- ScAgGa [P-62m]: mBEEF calculated band gap E_g 0.00 eV
- CsPbInCl6 [P312], Sn substituting for In, 25% Sn: DFT-HSE06 calculated largest gap near E_F 1.814 eV, calculated HOMO-LUMO energy gap ΔE_HL 1.039 eV, net spin magnetisation per cell 1 Bohr magnetons, largest local spin magnetic moment μ_spin 0.311 Bohr magnetons
- Ti4AuC2As [P-6m2], (11-20) surface, 6.2 Å film: DFT-r2SCAN surface energy per unit area 2.06 J/m²
- cubic NbCo4Ni [F-43m], point defect Hf(Nb), 1 of 4 replaced: DFT-HSE06 (remark: doubtful: the cells may be in different spin or electronic states, so their differences needn't come from the stated change) DOS within ~0.4 eV of E_F 0.418 states/eV per atom, degree of spin polarisation around E_F -21.30 %, net spin magnetisation per cell 27.17 Bohr magnetons, largest local spin magnetic moment μ_spin 1.970 Bohr magnetons
- CaFeGe2O6 [C2/c], (001) surface, 10.4 Å film: DFT-r2SCAN E_vac − E_CBM 2.93 eV
- W6Ag [C2/m], (001) surface, 10.5 Å film: DFT-HSE06 calculated band gap E_g 0.00 eV
- CaMgYZn [P4mm], (110) surface, 5.0 Å film: HSE12s WF 3.03 eV
- monoclinic TaSnS4 [C2/m], isolated sheet, layer number N = 1: mBEEF (remark: doubtful: it includes the strain energy of another functional's geometry) ΔE_f -0.64 eV per atom